Simulation summary

Compound	Case	Theory	Remark	Result
non-crystalline SiO2 with 4.1 surface OH groups per square nanometer	hexamethyldisilazane adsorbed, 1.45 nm² cell	transition-state theory on ωB97M-V//r²SCAN+rVV10	not checked against measurements; one patch of a glass that a learned potential made; the reference surface relaxed to a lower form; the slab has a lower form	Arrhenius E_a for molecular desorption at 250 °C 1.00 eV; lg(k_des/s⁻¹), molecular desorption, T = 150 °C 6.9; lg(k_des/s⁻¹), molecular desorption, T = 250 °C 9.2; lg(k_des/s⁻¹), molecular desorption, T = 350 °C 10.7; lg(k_des/s⁻¹), molecular desorption, T = 450 °C 11.8
amorphous Si3N4, surface groups: 4.3 NH2/nm² + 4.3 NH/nm²	FC6H4NH2 adsorbed, 1.16 nm² cell	transition-state theory on r²SCAN+rVV10	not checked against measurements; one patch of a glass that a learned potential made; the reference surface relaxed to a lower form; the slab has a lower form	Arrhenius E_a for molecular desorption at 250 °C 0.79 eV; log₁₀ of the Arrhenius prefactor for desorption of the intact molecule, in s⁻¹, at 250 °C 17.6; lg(k_des/s⁻¹), molecular desorption, T = 150 °C 8.2; lg(k_des/s⁻¹), molecular desorption, T = 250 °C 10.0; lg(k_des/s⁻¹), molecular desorption, T = 350 °C 11.2; lg(k_des/s⁻¹), molecular desorption, T = 450 °C 12.0